Simulation summary

Q: What does HISS give for Mg at the Si position complexed with Sn at the Si position (MgSi–SnSi) in low quartz (SiO2) (net spin 0 μB at charge 0 and 1 μB at charge -1) (remark: it has rearranged away from the named sites; a lower electronic state was found; one vibration describes it poorly; such values missed their lab check)?
A: The S (q = 0, from the q = -1 geometry) is 100, the effective phonon frequency ħΩ for charge state 0 in the 0/-1 configuration coordinate diagram is 43 meV, the S (q = -1, from the q = 0 geometry) is 210 and the effective phonon frequency ħΩ for charge state -1 in the 0/-1 configuration coordinate diagram is 18 meV.

Task: estimate the DD-r2SCAN result for Si at the Hf position (SiHf) in baddeleyite-type HfO2 (net spin 0 μB at charge 0 and 1 μB at charge -1, in a metastable form at charge 0) (remark: one vibration describes it poorly; such values missed their lab check).
Answer: S (q = 0, from the q = -1 geometry) 48, effective phonon frequency ħΩ for charge state 0 in the 0/-1 configuration coordinate diagram 42 meV and effective phonon frequency ħΩ for charge state -1 in the 0/-1 configuration coordinate diagram 31 meV